Simulation summary

## Ba6Ni5O15 (R32, No. 155)
PET-OMat-S (machine-learned potential) results
atomic volume: 14.4 Å^3/atom

## Cu2HgSiSeS2Te (Cm, No. 8)
PET-OMAD-S (machine-learned potential) results
isotropic shear modulus μ (Hill approximation): 23.07 GPa
isotropic Young's modulus in the Voigt–Reuss–Hill (VRH) scheme: 61.86 GPa
ν_VRH: 0.341
longitudinal sound velocity vl (polycrystalline): 3.981 km s⁻¹
aggregate shear-wave velocity VS: 1.956 km s⁻¹
θD from elastic constants: 234.9 K

## Y3GaSe4S2 (P1)
DFT-r2SCAN results
length of lattice vector a: 6.654 Å
b: 8.745 Å
unit cell dimension c: 8.820 Å
theoretical density: 4.747 g/cc
mean NN distance: 2.554 Å
shortest Ga–X distance (X in the first shell): 2.286 Å

## CaGe2S3 (P-3m1)
DFT-HSE06 results
compression modulus: 66 GPa

## ordered FrBr0.2Cl0.2I0.6 (P1, No. 1), Cm atomic arrangement with 37% mixed pairs
DFT-r2SCAN results
length of lattice vector a: 5.431 Å
b: 9.378 Å
unit cell dimension c: 12.12 Å
theoretical density: 4.748 g/cc
mean NN distance: 3.749 Å

## InPS2 (R-3m, No. 166)
DFT-PBEsol results
atomic volume: 22.0 Å^3/atom

## ordered In0.6Ga0.4As0.2Sb0.8 (R3m, No. 160), (0001) biaxial strain, ε = -0.5%
PET-OMAD-S (machine-learned potential) results
energy difference ΔE with respect to the unstrained lattice: 0.420 meV atom⁻¹
mean in-plane normal stress in the tension-positive convention: -0.442 GPa

## tetragonal perovskite strontium stannate
r²SCAN0 results
onset energy of strong light absorption (abs. coeff. 10/μm): 5.649 eV
R at 589 nm: 8.645 %
589 nm refractive index: 1.833
imaginary refractive index (589 nm): 0.000
193 nm refractive index: 2.060
imaginary refractive index (193 nm): 0.246